* hexagonal YNiSb in P63/mmc: r2SCAN (ρλ)_max (worst transport axis) 30.3 ×10⁻¹⁶ Ω m²
* tetragonal Sr2Rh3AgBi4 in P-4m2: r²SCAN+rVV10 (ρλ)_max (worst transport axis) 29.1 ×10⁻¹⁶ Ω m²
* LaHfZrN3 in P21/m: r2SCAN (ρλ)_max (worst transport axis) 33.7 ×10⁻¹⁶ Ω m²
* orthorhombic AuZn2 in Cmcm: r2SCAN (ρλ)_max (worst transport axis) 11.1 ×10⁻¹⁶ Ω m²
* orthorhombic La4InSi3 in Pmm2: r2SCAN (ρλ)_max (worst transport axis) 71.3 ×10⁻¹⁶ Ω m², spin polarisation of the current 1 %
* orthorhombic HgSnSe in Cmme: r²SCAN+rVV10 (ρλ)_max (worst transport axis) 55.4 ×10⁻¹⁶ Ω m²
* tetragonal MgFe2Rh4Al in P4/mmm: r2SCAN (ρλ)_max (worst transport axis) 30.4 ×10⁻¹⁶ Ω m², spin polarisation of the current 98 %
* orthorhombic La3Ag5Zn6 in Immm: r2SCAN (ρλ)_max (worst transport axis) 25.0 ×10⁻¹⁶ Ω m²
* tetragonal Sr2Ni4InGe3 in P-4m2: r2SCAN (ρλ)_max (worst transport axis) 21.7 ×10⁻¹⁶ Ω m²
* tetragonal LaIrPdGa2 in P4/nmm: r2SCAN (ρλ)_max (worst transport axis) 37.6 ×10⁻¹⁶ Ω m²
* orthorhombic NbIrP in Pnma: r2SCAN (ρλ)_max (worst transport axis) 80.7 ×10⁻¹⁶ Ω m²
* Ti4CuAu in P4/mmm: r2SCAN (ρλ)_max (worst transport axis) 36.7 ×10⁻¹⁶ Ω m²
* orthorhombic Mg8AuZn2 in Immm: r2SCAN (ρλ)_max (worst transport axis) 16.1 ×10⁻¹⁶ Ω m²
* orthorhombic Ba3Ge5 in Cmcm: r2SCAN (ρλ)_max (worst transport axis) 40.9 ×10⁻¹⁶ Ω m²
* tetragonal CaFeIrSi2 in I-4m2: r2SCAN (ρλ)_max (worst transport axis) 47.4 ×10⁻¹⁶ Ω m²
* rhombohedral Y2Pd2Cu15 in R-3m: r2SCAN (ρλ)_max (worst transport axis) 16.4 ×10⁻¹⁶ Ω m²